Crystal  Symmetry  Case  Theory  Distance from the Fe atom to its nearest neighbour, B (charge +2) [Å]  Distance from the Fe atom to its nearest neighbour, B (charge +1) [Å]  Distance from the Fe atom to its nearest neighbour, B (charge 0) [Å]  Distance from the Fe atom to its nearest neighbour, N (charge -1) [Å]
BN  F-43m  interstitial Fe  DD-RSH-CAM  1.79  1.76  1.77  1.68